Calculated properties

cubic diamond (C), Oᵢ, at the chemical potential limit most favorable to the defect
functional: r2SCAN with HSE06 band edges
remark: further charges may be stable
formation energy in the 0 charge state with the Fermi level at the valence band maximum: 9.50 eV

C₆H₅K₂NaO₇ in P1̄, triclinic, Va_C, Wyckoff 2i, x = 0.33, y = 0.95, z = 0.78, at equilibrium with the decomposition phases
functional: r2SCAN+rVV10 with HSE06 band edges
remark: further charges may be stable
formation energy in the 0 charge state with the Fermi level at the valence band maximum: 0.85 eV

Mg2SnGeN4 in Pmn21, Ge vacancy, in equilibrium with the phases into which the crystal would decompose
functional: r2SCAN with HSE06 band edges
formation energy in the +4 charge state with the Fermi level at the valence band maximum: 2.07 eV
formation energy in the +3 charge state with the Fermi level at the valence band maximum: 2.14 eV
formation energy in the +2 charge state with the Fermi level at the valence band maximum: 2.51 eV
formation energy in the +1 charge state with the Fermi level at the valence band maximum: 3.93 eV
formation energy in the 0 charge state with the Fermi level at the valence band maximum: 5.67 eV
formation energy in the -1 charge state with the Fermi level at the valence band maximum: 8.47 eV

Ga₅P₃Se₃ in Pmm2, orthorhombic, Va_Ga, 1a site (0, 0, 0), most favorable growth conditions for the defect
functional: r2SCAN with HSE06 band edges
remark: further charges may be stable
formation energy in the +1 charge state with the Fermi level at the valence band maximum: 2.78 eV
formation energy in the 0 charge state with the Fermi level at the valence band maximum: 3.26 eV
formation energy in the -1 charge state with the Fermi level at the valence band maximum: 3.97 eV
formation energy in the -3 charge state with the Fermi level at the valence band maximum: 4.23 eV

CuAlTeS in Cc, monoclinic, N_S, at the chemical potential limit most favorable to the defect
functional: r2SCAN with HSE06 band edges
remark: further charges may be stable
formation energy in the 0 charge state with the Fermi level at the valence band maximum: 2.59 eV
formation energy in the -1 charge state with the Fermi level at the valence band maximum: 2.94 eV

LaAs₂ in Cc, monoclinic, Se_As, 4a site (0.2, 0.38, 0.1), most favorable growth conditions for the defect
functional: r2SCAN with HSE06 band edges
remark: further charges may be stable
formation energy in the +1 charge state with the Fermi level at the valence band maximum: -0.26 eV
formation energy in the 0 charge state with the Fermi level at the valence band maximum: 0.78 eV

WMoS₄ in Cmm2, orthorhombic, Nb_W, at the chemical potential limit most favorable to the defect
functional: r2SCAN+rVV10 with HSE06 band edges
formation energy in the 0 charge state with the Fermi level at the valence band maximum: 0.18 eV
formation energy in the -1 charge state with the Fermi level at the valence band maximum: 0.28 eV

La₄SiO₈ in Pnma, orthorhombic, Hᵢ, at the chemical potential limit most favorable to the defect
functional: r2SCAN with HSE06 band edges
formation energy in the +1 charge state with the Fermi level at the valence band maximum: -1.80 eV
formation energy in the -1 charge state with the Fermi level at the valence band maximum: 4.80 eV